DFT results

Task: estimate the DD-RSH-CAM result for interstitial Pd in sapphire (aluminium oxide) (remark: the guest may have taken a host atom's site).
Answer: shortest Pd–O separation, defect charge +4 1.92 Å and shortest Pd–O separation, defect charge +3 1.95 Å

Q: What does r2SCAN give for Pd at the Ti position in rutile titania?
A: The shortest Pd–O separation, defect charge -4 is 2.06 Å and the off-center distance of the Pd dopant, charge state -4 is 0.01 Å.

Task: estimate the HSE06 result for Pd on Cu's site in Cu2O (Pn-3m).
Answer: shortest Pd–O separation, defect charge +1 1.98 Å, off-center distance of the Pd dopant, charge state +1 0.00 Å, shortest Pd–O separation, defect charge 0 2.03 Å, off-center distance of the Pd dopant, charge state 0 0.00 Å, shortest Pd–O separation, defect charge -1 2.06 Å and off-center distance of the Pd dopant, charge state -1 0.01 Å

Q: What does HSE06 give for interstitial Pd in t-hafnium dioxide (remark: this charge state isn't settled)?
A: The shortest Pd–O separation, defect charge +4 is 1.95 Å, the shortest Pd–O separation, defect charge +2 is 1.95 Å, the shortest Pd–O separation, defect charge +1 is 2.11 Å, the shortest Pd–O separation, defect charge 0 is 2.13 Å and the shortest Pd–O separation, defect charge -1 is 2.18 Å.